DFT results

| crystal | symmetry | system | observed | functional | E_form [eV per atom] |
|---|---|---|---|---|---|
| uranium oxysulfide (UOS) | P4/nmm | - | - | r²SCAN | -2.83 |
| Rb2HgNiF6 | Fm-3m | - | - | r²SCAN | -2.40 |
| TcO(SeO3)·H2O | P21 | - | - | r²SCAN | -1.08 |
| IrTcI4Cl2 | C2/m | - | - | r2SCAN+rVV10 | -0.36 |
| Ni2Be12C3 | I4/mmm | no spin | - | r²SCAN | -0.26 |
| K4ZnS3 | Cm | - | - | r²SCAN | -1.21 |
| manganese iron arsenide MnFe2As | Cmcm | - | - | r²SCAN | -0.20 |
| FeSbO4 | P2/c | - | - | r²SCAN | -1.54 |
| lithium iron oxide Li3FeO4 | C2/m | - | - | r2SCAN+U | -1.76 |
| BaFe2Se4 | I-4 | - | - | r2SCAN+rVV10 | -0.91 |
| Ta3Te2Se4 | P3m1 | - | - | optB86b-vdW | -0.64 |
| calcium nickel boride Ca3Ni7B2 | R-3m | - | - | GGA-PBE | -0.34 |
| cesium zinc fluoride CsZn2F5 | Cc | - | - | GGA-PBE | -2.41 |
| niobium silicide Nb3Si | I-4 | ISPIN = 1 | - | r²SCAN | -0.45 |
| potassium lutetium manganese oxide K2Lu2MnO5 | P3m1 | - | - | r²SCAN | -2.79 |
| antimony tetroxide (SbO2) | Pmmn | - | Sb2O4 (phase not stated): formation enthalpy = -895.81 kJ/mol (298 K) | GGA-PBE | -1.18 |
| Na3VO3Se | R3c | - | - | r²SCAN | -2.07 |
| rubidium ruthenium oxide RbRuO3 | P6_3/mmc | - | - | r²SCAN | -1.37 |
| calcium lanthanum carbide CaLa3C | Pm-3m | - | - | r²SCAN | 0.02 |
| LiBi3O4I2 | Cmcm | - | - | r2SCAN+rVV10 | -1.36 |
| barium carbonate (BaCO3) | P4bm | - | BaCO3 (witherite, Pnma): formation enthalpy = -1213 kJ/mol | HSE | -2.26 |
| NaInV2Cl6 | P312 | - | - | r²SCAN | -1.59 |
| K2Ti2O5 | Fdd2 | - | - | r2SCAN+U | -2.81 |
| intermetallic ScBe2 | Fd-3m | - | - | GGA-PBE | -0.07 |